Simulation summary

formula & symmetry & case & functional & result \\
\hline
orthorhombic TiCu2BaS4 & I222 & - & AM05 & hole effective mass (harmonic mean over directions) 0.528 m₀ \\
Na2YSbO4 & P2/m & - & DFT (PBEsol) & hole effective mass (harmonic mean over directions) 0.947 m₀; Voigt–Reuss–Hill shear modulus 48.29 GPa; Hill-averaged Young's modulus 121.8 GPa; ν_VRH 0.262; longitudinal wave velocity of the polycrystalline aggregate 5.587 km/s \\
orthorhombic Ag2Cs4PAs & Amm2 & +0.8% biaxial strain parallel to (100) & DFT (PBEsol) & hole effective mass (harmonic mean over directions) 0.975 m₀; strain energy per atom 0.422 meV atom⁻¹; half-trace of the in-plane stress tensor (compression negative) 0.269 GPa \\
tetragonal HfZnN2 & I4_1/amd & - & DFT-LDA & hole effective mass (harmonic mean over directions) 0.554 m₀ \\